DFT results

Crystal; Symmetry; System; Theory; Remark; Result
amorphous phase of In-Ga-Zn-O with 3:1:1 cation stoichiometry; -; "O atom (bonded to 2 In and 1 Zn; 2.73 Å from the defect) at an O vacancy holding one H (charge +1; as H on metal; the missing O was bonded to 2 In and 2 Zn; nearest metals Zn at 2.0 Å, In at 2.1 Å, In at 2.4 Å, Zn at 2.6 Å and Zn at 3.1 Å)"; DFT-r2SCAN; "such values missed their lab check; a learned potential made the glass"; "C_Q(¹⁷O) -3.11 MHz; quadrupole asymmetry parameter η 0.76"
fluorinated anatase TiO₂(101) at 10.3 F/nm²; -; reaction Ti(CH3)* + F* + Al(CH3)3(g) → Ti(CH3)2* + AlF(CH3)2(g) at a top Ti atom (originally bonded to 4 O and 2 F), 1.16 nm² cell; r2SCAN+rVV10; "not checked against measurements; a state may be metastable"; reaction energy for uptake of the ligand 0.42 eV
dititanium nitride (Ti₂N); P4₂/mnm, tetragonal; Ti-site W; DFT-r2SCAN; not checked against measurements; W impurity formation energy, referenced to bulk W and bulk Ti 1.62 eV
Pbca-ZrO₂ (antipolar orthorhombic polymorph); -; clamped to the polar phase's (111) plane at +3% biaxial strain, in its own lowest orientation; DFT (LDA); not checked against measurements; calculated bandgap energy 3.61 eV
reaction MoO₂(NH₂)₂⁺(g) → MoO(NH₂)₂(g) + O⁺(g); -; -; ωB97M-V//ωB97X-D3(BJ); "not checked against measurements; a ground state's spin is unsure"; D(0 K) 10.66 eV
diamond-cubic Ge; Fd-3m; S on Ge's site, neutral; DFT-HSE06; "rough, as its electronic state depends on the k-points; the force constants are rough"; "on-site force constant of S along the softest direction 3.6 eV/Å²; on-site force constant of S along the intermediate principal axis 3.6 eV/Å²; on-site IFC of S (stiffest axis) 5.5 eV/Å²"
SiO₂ (amorphous, OH surface density 4.1/nm²); -; "etch step (*O)SiF3 + HCOOH(g) → *OH + SiF3(OCHO)(g) (HCOOH breaking the last Si-O back bond; once the site has reacted with 2 HF), at the Si that starts bonded to F at 1.56, F at 1.57, F at 1.57 and O at 1.60 Å, whose 1.60 Å bond breaks, 1.45 nm² cell"; r2SCAN+rVV10; "one patch of a glass that a learned potential made; one site of one small amorphous model; the saddle covers only a later part of the step; the surface is metastable, as it has a lower form; so low a frequency is only rough"; lower limit of the transition-state imaginary vibrational frequency 45 1/cm
elementary step Al(N(CH₃)₂)2* + TaCl₅* → Al(N(CH₃)₂)2Cl* + TaCl₄* over Al₃Ta(110) with Al termination; -; -; rev-vdW-DF2; -; "breaking Ta-Cl bond distance at the TS 2.53 Å; Al···Cl distance in the TS geometry (bond making) 3.66 Å; magnitude of the TS imaginary frequency with the slab atoms held fixed 24 1/cm; net Bader charge on the adsorbate in the activated complex -2.55 e; ZPVE correction to the forward barrier height 0.02 eV"
amorphous-phase Ga₂O₃; -; one He atom, at one cell's bottleneck, in a ring of 4 Ga and 4 O atoms, centred 1.83 Å from the nearest atom of the undisturbed glass, closest contact He to O 2.00 Å, at the transition state; r2SCAN+rVV10; a learned potential made the glass; "highest harmonic normal-mode frequency of the gas species with the glass network fixed 780 1/cm; 2nd highest harmonic normal-mode frequency of the gas species with the glass network fixed 640 1/cm"
monoclinic hafnia; P2₁/c, monoclinic; Hf self-interstitial, charge -1, spin 1/2, about C1 symmetry, nucleus: Hf with 6 O at 2.11 to 2.50 Å and 3 Hf at 2.61 to 2.84 Å, part of the defect and with the most spin; DFT-HSE06; -; "spin density integrated over the atom's Voronoi cell 0.231 electrons; site-projected net spin of s character (PAW sphere) 0.004 electrons; PAW-sphere p spin population of the atom 0.016 electrons; d-orbital spin population in the atom's PAW sphere 0.131 electrons"
clean (0001) face of α-phase Al₂O₃; -; band of the umbrella of CH3 bonded to N (2 modes per cell) at the reacting site after the step SiMe3(NMe2) → SiMe3* + NMe2*, 1.4 nm² cell; rev-vdW-DF2; "not checked against measurements; the product may have lower forms"; surface-normal component of the infrared intensity per cell 0.4 km/mol
one Mo atom on a perfect, vacancy-free 1H-MoSe₂ ML sheet (freestanding); -; -; HSE06+rVV10 on r2SCAN+rVV10 geometries; "not checked against measurements; a trap on the path costs more to leave; assumes that the spin changes freely"; trans-sheet penetration energy barrier measured from the as-landed position 0.87 eV
CH₃CH₂CH₂CH₃* on Al-terminated Al₃Ti(110); -; -; rev-vdW-DF2; this method missed its lab check; "chemisorption or physisorption energy (negative if bound) -0.35 eV; E_form using CH₄ gas and H₂ gas as references 1.60 eV"
gas-phase dissociation InMePh⁺ → InPh + CH3⁺; -; -; ωB97M-V//ωB97X-D3(BJ); not checked against measurements; D(0 K) 5.05 eV
vanadium aluminum carbide MAX phase; -; (11-20) top surface, current along [1-100], single crystal with fully diffuse surfaces; r2SCAN + a Boltzmann size-effect model; "not checked against measurements; its bulk resistivity comes from a calculation that missed its lab check"; "thin-film resistivity at 295 K and 5 nm thickness 24.0 micro-ohm cm; thin-film resistivity at 295 K and 10 nm thickness 19.1 micro-ohm cm; thin-film resistivity at 295 K and 20 nm thickness 16.4 micro-ohm cm"
SiMe4 adsorbed on bare Ru(0001); -; coverage 0.99 per nm², intact; rev-vdW-DF2; the same calculation in r2SCAN+rVV10 missed its lab check; E_slab+ads − E_slab − E_ads,free -0.46 eV
ordered Hf₀.₅Zr₀.₅O₂; Pc, monoclinic; complex of Hf-site W and a vacancy on the Hf sublattice, an ordered alloy, in its lowest form at each charge; DFT-r2SCAN; not checked against measurements; "(-3/-2) triple acceptor level above the valence band 3.13 eV; pressure coefficient of ε(-2/-3) − EV 13 meV/GPa; pressure coefficient of EC − ε(-2/-3) 0 meV/GPa"
MgCl₂(101̄4) facet; -; reaction Mg(HCOO)2* → Mg vacancy + Mg(HCOO)2(g) at a top Mg atom (originally bonded to 5 Cl), 1.56 nm² cell; rev-vdW-DF2//r2SCAN+rVV10; not checked against measurements; desorption energy of the volatile etch product 2.90 eV
vacancy of Sb in free-standing monolayer antimonene (buckled honeycomb); -; -; dielectric-dependent range-separated hybrid r2SCAN; "depends on the cell's size; such values missed their lab check"; "(0/+1) donor level above the valence band 0.36 eV; (0/+1) donor level below the conduction band 2.17 eV; (+1/0) charge transition level relative to the vacuum level -5.27 eV"
amorphous phase of In-Ga-Zn-O with 1:3:2 cation stoichiometry; -; Zn atom (bonded to 4 O at 1.96 to 2.03 Å), defect-free, quenched sample 4; r2SCAN with semicore states; "such values missed their lab check; a learned potential made the glass"; C_Q (e²qQ/h) of ⁶⁷Zn 18.6 MHz
tetragonal (P42/nmc) HfO2 with Ta on 12.5% of the cation sites and compensating vacancies on 3.12% of the cation sites; -; stress-free, one quasi-random Hf27Ta4O64 cell; DFT-HSE06; "not checked against measurements; the tetragonal cell is distorted, and is tetragonal only on average"; "minimum pseudocubic lattice parameter 5.048 Å; intermediate pseudo-cubic cell parameter 5.066 Å; largest of the three pseudocubic cell lengths 5.207 Å"
β-Si₃N₄ (101̄0) with surface densities of 4.5 nm⁻² for NH₂ and 4.5 nm⁻² for NH; -; "surface N atom (bonded to 2 H and Si; accepting an H bond from N, donating an H bond to N; level with the surface's top heavy atom; one of 6 alike)"; PBEsol ΔSCF on r2SCAN+rVV10 geometries; its lab check passed, but had no case like this; "vacuum-referenced N 1s core-level binding energy calibrated against one experimental peak 402.47 eV; N 1s binding energy shift relative to the substrate peak 1.00 eV"
C diffusion along the coincidence interface of Rh(111) with Si-terminated 3C-SiC(111); -; matched at 4:3 surface cells, rotated by 30°, SiC strained by 0.7% and 0.7%; DFT-PBEsol; "the same calculation in r2SCAN missed its lab check; an idealized interface"; "diffusion barrier of interstitial C along [1̄01] 1.59 eV; diffusion barrier of interstitial C along [12̄1] 1.59 eV"
gaseous TiOF2; -; name: difluorooxotitanium; CCSD(T)//ωB97X-D3(BJ); not checked against measurements; "vertical ionization energy 12.76 eV; ionization energy (adiabatic) 11.77 eV; EA_v 1.47 eV; adiabatic electron affinity EA_ad 1.78 eV; vertical detachment energy (VDE) of the anion 2.00 eV"
aqueous cleavage of the Sn-O bond of Sn(OH)3-OZn(OH)(H2O)2 (a cluster model of an oxide of In, Ga, Zn or Sn, such as IGZO or ITO) by HF; -; 3 further explicit waters, etchant at 1 mol/L, a path on which the metal first binds the new group; ωB97M-V/SMD//B3LYP-D4; "this method missed its lab check; includes the metal's uptake of water; the metal may hold too few waters; forms with a further bridge, which can be much lower, were left out"; ΔG of the product complex vs. separated reactants (25 °C) -90.1 kJ mol⁻¹
α-PbO2-type TiO2 with 4 F for O and 1 Ti vacancy in 16 formula units; -; lowest arrangement found, stress-free, space group C2; r2SCAN+rVV10; "not checked against measurements; the α-PbO2-type cell's phonons weren't tested"; "lattice constant along the shortest axis 4.536 Å; intermediate lattice parameter 4.890 Å; largest unit cell length 5.509 Å; V per formula unit 30.55 Å3; largest deviation of an atom from its ideal position 0.14 Å"
aqueous cleavage of the B-N bond of B(OH)2-NHBH2 (a cluster model of boron nitride) by OH⁻; -; 3 further explicit waters, etchant at 1 mol/L, associative path; ωB97M-V/SMD//B3LYP-D4; this method missed its lab check; "Gibbs energy of activation at 25 °C taken as the largest increase from the reactants or any preceding minimum 82.0 kJ mol⁻¹; log10 of the Eyring rate constant per bond (s⁻¹) at 25 °C and 1 M etchant -1.6; log10 k_Eyring (second order, per bond, k in L mol⁻¹ s⁻¹, dilute limit, 25 °C) -0.5"
solid In2(C7H17N2O)2(Me)4 (C7H17N2O has SMILES CN(C)CC([O-])CN(C)C); -; molecular crystal, space group P-1, 1 formula unit per primitive cell, an ordered model of a disordered crystal; rev-vdW-DF2; -; "density 1.536 g/cc; lowest zone-centre optical phonon wavenumber 23 1/cm"
gaseous PCl2(OSiMe3); -; name: dichloro(trimethylsiloxy)phosphine; binary-encounter-Bethe (BEB) theory on Hartree-Fock orbitals with an ωB97M-V threshold; not checked against measurements; "total electron impact ionisation cross-section at 10 eV 0.0321 Å²; total electron impact ionisation cross-section at 12 eV 0.362 Å²; total electron impact ionisation cross-section at 15 eV 2.07 Å²; total electron impact ionisation cross-section at 20 eV 6.97 Å²; total electron impact ionisation cross-section at 30 eV 14.1 Å²; total electron impact ionisation cross-section at 50 eV 20.1 Å²"
Sr-doped tetragonal (P42/nmc) Hf₀.₅Zr₀.₅O₂ with Sr on 3.12% of cation sites and compensating vacancies on 1.56% of O sites; -; clamped to the polar phase's (111) plane at +1% biaxial strain, in its own lowest orientation, one quasi-random Zr16Hf15SrO63 cell; DFT-PBEsol; "not checked against measurements; the tetragonal cell is distorted, and is tetragonal only on average"; "minimum pseudocubic lattice parameter 5.087 Å; intermediate pseudo-cubic cell parameter 5.088 Å; largest of the three pseudocubic cell lengths 5.190 Å"
H at an interstitial site in amorphous In-Zn oxide (In:Zn = 1:2 at. ratio); -; charge -1, with H bonded to Zn at 1.65 Å, Zn at 1.81 Å, and 2.42 Å from the nearest O; DFT-r2SCAN; "a learned potential made the glass; this method's wavenumbers just missed their lab check"; "harmonic ν_max of H 1467 1/cm; Bader net charge on hydrogen -0.44 e"
Si2Cl6 adsorbed on Si-terminated Mo3Si(110); -; -; detailed balance with unit sticking on r2SCAN+rVV10//rev-vdW-DF2; the same calculation in rev-vdW-DF2 missed its lab check on binding energies; "base-10 logarithm of the desorption rate constant in s⁻¹ at 200 °C 10.4; base-10 logarithm of the desorption rate constant in s⁻¹ at 300 °C 11.5; base-10 logarithm of the desorption rate constant in s⁻¹ at 400 °C 12.3"